According to HSE06-D3(BJ)//r2SCAN+rVV10, HfCl4 adsorbed on a full inhibitor layer of aniline (bound by aniline + OH* → C6H6N* + H2O; 4.3 per nm²) on amorphous InGaZnO<sub>4</sub> surface with an OH density of 6.9 nm⁻² (simulation cell cross-section 1.16 nm²) (remark: not checked against measurements; one patch of a glass that a learned potential made; the slab has a lower form) has a molecular adsorption energy (negative if bound) of -0.67 eV. At the rev-vdW-DF2 level, the band of the Si-H stretch of SiH bonded to two Cl and Si (one mode per cell) at the reacting site after the step SiH2Cl2(g) → SiHCl2* + H* (at the two atoms of one dimer (bare Si and bare Si)) on bare Si(001)-2×1 (supercell cross-section 2.4 nm²) (remark: the product may have lower forms) shows a mean length of the stretching bonds of 1.495 Å. According to r2SCAN-D4//PBE0-D3(BJ), the gas-phase reaction TiF4(NH2Me) → TiF4 + MeNH2 (remark: not checked against measurements) has a bond dissociation enthalpy at 298 K of 87.7 kJ/mol. According to ωB97X-D3(BJ), the gas-phase reaction HfCl4 + Si(OOH)(OSiH3)3 → Hf(OOSi(OSiH3)3)Cl3 + HCl (second reactant: a molecular model of a hydroperoxide; surface modeled: silica) has a Hf-Cl distance (reacting bond in the first reactant) of 2.31 Å, a Hf-Cl Mayer bond order (reacting bond in the first reactant) of 1.17, a Hirshfeld charge on the Hf in the first reactant of 0.66 e, a H-O distance (reacting bond in the second reactant) of 0.97 Å and a H-O Mayer bond order (reacting bond in the second reactant) of 0.96. At the r2SCAN ΔSCF on r2SCAN+rVV10 geometries level, an N atom (in H8NSi3; bonded to 3 Si) of the adsorbed product of the step O-H* + SiH3(NSi2H6) → O-SiH2(NSi2H6)* + H2 on amorphous SiO2 with 4.1 OH per nm² (coverage 0.69 per nm²) (remark: its lab check passed, but had no case like this; one small patch, and a learned potential made the glass; the surface is metastable, as it has a lower form; the product may have lower forms) shows a core-level N 1s binding energy (from the vacuum level of the adsorbate-free surface, calibrated to one measured line) of 403.60 eV. At the RPBE on r2SCAN+rVV10 geometries level, one Mo atom on free-standing graphene with a divacancy (remark: the same calculation in r2SCAN+rVV10 missed its lab check) shows a binding energy (at its deepest site, against the free atom, positive if bound) of 5.63 eV, an energy relative to the free atom (at the transition state for passing through) of -3.77 eV, an energy relative to an adatom on the pristine sheet (at its deepest site) of -5.81 eV and an energy relative to an adatom on the pristine sheet (at the transition state for passing through) of -3.94 eV. According to scalar-relativistic ωB97M-V, the isolated neutral Os–Pb diatomic system (lowest state found, classical two-body scattering using the repulsive portion of V(R), COM collision energy) (remark: not checked against measurements) has a momentum-transfer cross section (at 100 eV) of 6.02 Å², a momentum-transfer cross section (at 300 eV) of 3.98 Å², a momentum-transfer cross section (at 1000 eV) of 2.34 Å² and a momentum-transfer cross section (at 3000 eV) of 1.36 Å². According to r2SCAN on HSE06 geometries, a vacancy of B in h-BN in P63/mmc (at the measured lattice, charge -2, spin 1/2, about Cs symmetry, nucleus: N with 2 B at 1.39 to 1.40 Å, with the most spin, mean of 2 alike) (remark: the sign means little, as η is near 1) has a quadrupole coupling eQVzz/h of ¹⁴N of -0.77 MHz. According to r2SCAN with HSE06 band edges, interstitial Mg in CaF2 in Fm-3m (remark: a lower state may be missing; the guest may have taken a host atom's site; the carriers may be the host's own; a further charge may be stable) has a lowest stable charge of 0.00 e. According to rev-vdW-DF2, atomic H on the Al-terminated RuAl(100) surface (1.4 H atoms/nm², most stable site) (remark: this method missed its lab check on pure metals) has an adsorption energy (H taken from gaseous ½ H2, negative if exothermic) of -0.26 eV. At the HSE level, Cu<sub>i</sub> in zinc-blende SiGe (an ordered alloy, charge 0, spin 1/2, about Td symmetry, nucleus: Ge with 4 Si at 2.40 to 2.43 Å and 1 Cu at 2.80 Å, 2.8 Å from the atom with the most spin, mean of 6 alike) (remark: probably depends on the cell's size; the isotropic part lacks core polarization) shows a principal ⁷³Ge hyperfine value (smallest in size) of -12.2 MHz, a principal ⁷³Ge hyperfine value (middle in size) of -12.2 MHz and a principal ⁷³Ge hyperfine value (largest in size) of -12.5 MHz. According to GGA-PBEsol, ZrO<sub>2</sub> (polar orthorhombic, Pca2_1) co-doped with Gd on 6.25% and Ge on 3.12% of cation sites, with charge-compensating vacancies on 1.56% of the O sublattice (fully relaxed, one Zr<sub>29</sub>Gd<sub>2</sub>GeO<sub>63</sub> special quasirandom structure (SQS), single-domain, x_1 along the long axis and x_3 along P, with P referenced to fluorite) (remark: not checked against measurements) has a piezoelectric constant d31 of -0.3 pm/V, a piezoelectric constant d32 of -3.4 pm/V, a piezoelectric constant d15 of 2.6 pm/V and a piezoelectric constant d24 of 15.8 pm/V.